## ZrVN2 [P-3m1], -3% biaxial strain in the (0001) plane
DFT (PBEsol) results
lowest zone-center optical phonon frequency (negative if imaginary): 195.0 cm-1

## AlSc<sub>2</sub>YN<sub>4</sub> [I4/mmm, no. 139]
PET-OMat-S (machine-learned potential) results
lowest zone-center optical phonon frequency (negative if imaginary): -231.7 cm-1

## LaAsO<sub>3</sub> [P2<sub>1</sub>/m, no. 11]
MACE-MPA-0 (machine-learned potential) results
lowest zone-center optical phonon frequency (negative if imaginary): 27.55 cm-1

## ordered W<sub>0.75</sub>Mo<sub>0.25</sub>O<sub>3</sub> [P4, no. 75], (001) in-plane biaxial strain of -1%
DFT (PBE) results
lowest zone-center optical phonon frequency (negative if imaginary): -196.1 cm-1

## YCl<sub>3</sub>, two-dimensional structure, strained +1.5% along both in-plane axes
r2SCAN meta-GGA results
lowest zone-center optical phonon frequency (negative if imaginary): 50.98 cm-1

## AlGa<sub>7</sub>P<sub>2</sub>As<sub>6</sub> [R3, no. 146]
GFN1-xTB (tight binding) results
lowest zone-center optical phonon frequency (negative if imaginary): 58.10 cm-1

## MoSe<sub>2</sub>, two-dimensional structure, keeping the NbSe<sub>2</sub> lattice
PET-OMat-S (machine-learned potential) results
lowest zone-center optical phonon frequency (negative if imaginary): 152.5 cm-1

## Na4HgP2 [R-3m]
DFT (PBEsol) results
lowest zone-center optical phonon frequency (negative if imaginary): 49.14 cm-1